Computed values

Cs2MnNp2S6 [C2/m, #12]
functional: r²SCAN+rVV10
net moment: 0.00 μB per atom

BaRhPuS3 [Cmcm]
functional: r2SCAN meta-GGA
net moment: 0.00 μB per atom

Rb4UBr7 [C2/m, #12]
functional: r²SCAN+U
net moment: 0.25 μB per atom

Ni2Pt5Ge [Pbam, #55]
functional: r2SCAN meta-GGA
net moment: 0.00 μB per atom

PdNbI6 [C2/m]
functional: r²SCAN+rVV10
net moment: 0.00 μB per atom

KLi3Ni4F12 [Im-3, #204]
functional: r²SCAN+U
net moment: 0.00 μB per atom

Ru2PdPt9 [P4/mmm, #123]
functional: r2SCAN meta-GGA
net moment: 0.00 μB per atom

RbK4Np3O12 [I4/mmm, #139]
functional: r²SCAN+U
net moment: 0.00 μB per atom

Ba2Sr3In2 [C2/m, #12]
functional: r2SCAN meta-GGA
net moment: 0.01 μB per atom

CsCu2PuCl8 [P-3m1, #164]
functional: r²SCAN+rVV10
net moment: 0.25 μB per atom

PdRhO3 [Cmmm]
functional: r2SCAN meta-GGA
net moment: 0.00 μB per atom

Fe2OF3 [C2, #5]
functional: r²SCAN+U
net moment: 0.17 μB per atom

NiNF [P-3m1, #164]
functional: r²SCAN+rVV10
net moment: 0.33 μB per atom

Co3RhIr2 [P21/m, #11]
functional: r2SCAN meta-GGA
net moment: 1.34 μB per atom

ScCrPoO6 [P-31c, #163]
functional: r2SCAN meta-GGA
net moment: 0.00 μB per atom

ZrVFe4 [F-43m, #216]
functional: r2SCAN meta-GGA
net moment: 0.98 μB per atom

VS2 [I-4m2]
functional: r2SCAN meta-GGA
net moment: 0.33 μB per atom

K2U3N6 [C2/m, #12]
functional: r2SCAN meta-GGA
net moment: 0.00 μB per atom

Fe2O2(TeO3) [P21/c, #14]
functional: r²SCAN+U
net moment: 0.00 μB per atom

Ac2PuO6 [Pnnm, #58]
functional: r2SCAN meta-GGA
net moment: 0.22 μB per atom

Ca3Mg3In2 [P-62m, #189]
functional: r2SCAN meta-GGA
net moment: 0.05 μB per atom

TaMo2Te2Se4 [P3m1]
functional: r²SCAN+rVV10
net moment: 0.10 μB per atom

TiTa3Nb6 [P21/m, #11]
functional: r2SCAN meta-GGA
net moment: 0.00 μB per atom

K4Ce3ThS8 [R-3m]
functional: r²SCAN+rVV10
net moment: 0.23 μB per atom